Computed values

With r2SCAN+rVV10, we obtain for the ligand transfer F* + SiCl3(CH3) → Cl* + SiFCl2(CH3), which hands Cl to a top Si atom (originally bonded to 3 O and 1 F) on amorphous SiO2 with 4.1×10¹⁴ F atoms/cm² (1.45 nm² slab cell) (remark: one patch of a glass that a learned potential made; the surface is metastable, as it has a lower form) a new chlorine–silicon bond length in the product of 2.01 Å.

With rev-vdW-DF2, we obtain for SiH4* → SiH3* + H* on Mo(321) already carrying 6.3 × 10¹⁴ I adatoms/cm² (slab cell with a surface area of 1.11 nm²) (remark: this method missed its lab check on clean surfaces' barriers) a reverse barrier referenced to the products adsorbed separately of 1.20 eV and an ETS relative to the gas-phase reactant of -1.02 eV.

Calculations on the gas-phase abstraction Rh(EtCp)(chd) + H → Rh(cyclo[CH2CHCHCHCHCH])(EtCp) + H2 (chd: 1,3-cyclohexadiene) with r2SCAN-D4//ωB97X-D3(BJ) (remark: the same calculation in ωB97M-V missed its lab check on activation energies) yield an enthalpy of activation at 298 K (doublet pathway, from separated reactants) of -22.6 kJ mol⁻¹.

Calculations on the 180° ferroelectric domain wall parallel to (010) in the polar orthorhombic (Pca2_1) phase of ZrO2 (in-register polar layers with reversed tetragonal pattern (locally Pbca), a strained +3%, b strained 0%) with LDA on r2SCAN+rVV10 geometries (remark: not checked against measurements) yield a domain wall energy of -7 mJ/m².

Calculations on Al on Ge's site next to Al on Ge's site in rutile GeO2 (P42/mnm) (charge -1, spin 1/2, about Cs symmetry, nucleus: O with 3 Ge at 1.89 to 1.90 Å, 2.66 Å from the atom with the most spin, mean of 2 alike) with HSE06 yield a smallest-magnitude principal value of the ¹⁷O hyperfine tensor of 1.48 MHz, an intermediate-magnitude principal value of the ¹⁷O hyperfine tensor of 1.79 MHz, a principal component of A(¹⁷O) with the largest absolute value of -11.1 MHz and a core contribution to the ¹⁷O Fermi contact term of 3.20 MHz.

Calculations on a surface Hf atom (bonded to 3 O and 3 F; 2.7 Å below the adsorbate-free surface's top heavy atom) beside intact adsorbed N2H4 on amorphous HfO2 bearing 6.7 fluorine atoms per square nanometer (adsorbate coverage of 0.84 per nm²) with HSE06 ΔSCF on r2SCAN+rVV10 geometries (remark: its lab check passed, but had no case like this; one small patch, and a learned potential made the glass; the surface is metastable, as it has a lower form; a bond of the surface opens; less sure for a transition metal in a compound) yield a ΔBE(Hf 4f7/2) vs. the substrate peak of 0.92 eV.

With HSE06 on r2SCAN+rVV10 geometries, we obtain for tetragonal ZrO2:S (P42/nmc), 3.12% anion-site substitution (Zr32O62S2 periodic cell, no epitaxial constraint, relaxed lattice) (remark: the same calculation in r2SCAN+rVV10 missed its lab check; the tetragonal cell is distorted, and is tetragonal only on average) a ΔE vs. Pca2_1 of 33.1 meV per formula unit.

Calculations on the SiH(OH)2-NHSiH3 + 2 HF reaction in water (Si–N cleavage, silicon nitride cluster model) (associative route in 1 M pre-associated etchant with 3 extra explicit solvent waters) with ωB97M-V/SMD//B3LYP-D4 (remark: this method missed its lab check; ωB97M-V's Si-N barriers are far below those from measured etch rates) yield a gas-phase ΔEel part of the activation Gibbs energy at 25 °C of 20.8 kJ mol⁻¹, a continuum solvation term of the activation Gibbs energy ΔG‡ at 25 °C of -43.1 kJ mol⁻¹, a vibrational zero-point term in the activation Gibbs energy at T = 25 °C of 13.4 kJ mol⁻¹, a thermal contribution to the activation enthalpy (excluding zero-point energy) at 25 °C of -1.8 kJ mol⁻¹ and a −TΔS‡ at 25 °C of 56.7 kJ mol⁻¹.